DFT results

Compound, Symmetry, Method, Remark, Result
SrCaGa2N2, P4mm, r2SCAN meta-GGA, -, Re(ε) at 633 nm 1.6; imaginary part of the dielectric constant at a wavelength of 633 nm 6.0
PdPtAuTe4, "Imma, #74", r2SCAN+rVV10, -, ε_2^inter(3 eV) 10; ε_2^inter(5 eV) 8.2
MgIn2, "P2/m, #10", r2SCAN meta-GGA, -, density of states at the Fermi energy 0.39 per eV per atom
Fr3GeS3, C2/m, r2SCAN+rVV10, -, hole effective mass along [010] 1.2 m0; valence-band hole effective mass at an angle of 3° to the reciprocal axis c* 1.3 m0; m_h* (3° from a) 2.2 m0
Ag3In, "I4/mmm, #139", r2SCAN meta-GGA, -, ε_2^inter(0.5 eV) 44; ε_2^inter(0.75 eV) 16; ε_2^inter(1 eV) 18; ε_2^inter(1.25 eV) 8.0; ε_2^inter(1.5 eV) 7.8; ε_2^inter(2 eV) 8.5
YZrS3, "Pnma, #62", r2SCAN meta-GGA, -, elastic constant C44 66.3 GPa; elastic constant C55 43.0 GPa; elastic constant C66 73.5 GPa
Tl2HgNpCl6, "R3, #146", r2SCAN+rVV10, -, net magnetization 0.30 μB/atom
Ag2CuSbSe4, "I-42m, #121", r2SCAN+rVV10, -, bulk modulus 57 GPa
Pb7V4O8F18, "P21/c, #14", r2SCAN shifted to the HSE06 gap, -, long-wavelength refractive index 1.98; electronic dielectric constant 3.93; refractive index at 589 nm 2.04; static electronic birefringence 0.118; birefringence Δn at 589 nm 0.133; Abbe number 22
Pd3Be, "Cmcm, #63", r2SCAN meta-GGA, -, ρλ figure of merit along the worst transport axis 15.2 ×10⁻¹⁶ Ω m²
Ca8CuN2, C2/m, r2SCAN meta-GGA, -, bulk modulus 32 GPa
Cs2CaH4, I4/mmm, r2SCAN meta-GGA, -, electron effective mass in the ab plane 0.48 m0; m_e*[001] 15 m0
Mn2PtAuSb2, "R3m, #160", r2SCAN meta-GGA, -, shear modulus G 30.9 GPa; Young's modulus 84.3 GPa; ν 0.36; density ρ 9.82 g cm⁻³; bulk modulus 102 GPa; universal anisotropy index (5G_V/G_R + K_V/K_R − 6) 0.63
CeYbS3, "Cmcm, #63", r2SCAN meta-GGA, -, density of states at the Fermi energy 1.59 per eV per atom
Ti3Ir2Cu, "Cmmm, #65", r2SCAN meta-GGA, -, ε_2^inter(3 eV) 17; ε_2^inter(5 eV) 13
Rb3La3PuO8, "R-3m, #166", r2SCAN+U, -, μ_Pu 3.57 μ_B
CaV3O(PO4)3, "P21, #4", r2SCAN+U, -, electron effective mass m_e* along the b direction 28 m0; electron m* (∥ a) 35 m0
Ti4Mo3Pd, "Pmmm, #47", r2SCAN meta-GGA, -, formation energy from the elements -0.22 eV atom⁻¹
LaZn2GeN, "Cmcm, #63", r2SCAN meta-GGA, "metallic, and in good metals electrons carry most of the heat", B/G 2.09; v_l 4.86 km/s; shear-wave speed c_s 2.63 km/s; Debye-averaged speed of sound 2.93 km/s; T_D 341 K; minimum lattice thermal conductivity κ_min 0.86 W m-1 K-1
CaCu3MnRu3O12, "R-3, #148", HSE06 hybrid DFT, -, calculated minimum direct band gap 0.44 eV
CaLaSi3, "Cmcm, #63", r2SCAN meta-GGA, -, ρλ figure of merit along the worst transport axis 40.0 ×10⁻¹⁶ Ω m²
Zr2Mn3Sn, "P63/mmc, #194", r2SCAN meta-GGA, -, largest local spin moment inside an integration sphere 3.56 μ_B; energy change from the most favourable altermagnetic order to the most favourable competing order -120 meV per magnetic atom
AgHg6F12, R-3, r2SCAN meta-GGA, -, shortest Hg–F distance 2.29 Å; shortest Ag–F distance 2.40 Å
Y2ScP2, "P4/mbm, #127", r2SCAN meta-GGA, -, shortest Y–P distance 2.77 Å; shortest Sc–P distance 2.79 Å
Sr3Pd3In, "Cmcm, #63", r2SCAN meta-GGA, -, ⟨q_Bader⟩(Sr) 1.30 e; ⟨q_Bader⟩(Pd) -1.23 e; ⟨q_Bader⟩(In) -0.21 e
Mg7Ga5Sn, Imm2, r2SCAN meta-GGA, -, "unscreened plasma frequency 5.38 eV; v_F,rms 7.57 ×10⁵ m/s; electrical resistivity times electron MFP 13.7 ×10⁻¹⁶ Ω m²; lowest plasma frequency ω_p 4.22 eV; maximum Drude plasma frequency 6.04 eV; ρ_0λ along the best axis 11.6 ×10⁻¹⁶ Ω m²"
BaSrAl2Si2, P-3m1, r2SCAN meta-GGA, -, wavelength at the reflectance minimum 740 nm; dip reflectance 26 %
Zr2CoGe2, C2/m, r2SCAN meta-GGA, -, ρλ figure of merit along the worst transport axis 56.2 ×10⁻¹⁶ Ω m²
Rb2Te2, "Pbam, #55", r2SCAN+rVV10, -, B/G 1.58; v_l 2.63 km/s; shear-wave speed c_s 1.54 km/s; Debye-averaged speed of sound 1.71 km/s; T_D 151 K; minimum lattice thermal conductivity κ_min 0.28 W m-1 K-1
Ca3Zn2P4, "C2/m, #12", r2SCAN meta-GGA, -, α_s (opaque sample) 68 %; luminous transmittance T_lum for a 10 nm thin film 54 %; spectral width of the indefinite-permittivity range 0.00 eV; absorptive part ε_2 of the interband dielectric function averaged from 800 to 2500 nm 0.66
Eu2PdGe, "Amm2, #38", r2SCAN meta-GGA, -, magnetization 1.58 T; spin polarization ratio at the Fermi level 63 %
MnPd7Sb2, "I4/mmm, #139", r2SCAN meta-GGA, -, partial DOS of Mn 3d states at E_F per eV and Mn atom 0.19; partial DOS of Pd 4d states at E_F per eV and Pd atom 0.18; partial DOS of Sb 5s states at E_F per eV and Sb atom 0.047; partial DOS of Sb 5p states at E_F per eV and Sb atom 0.43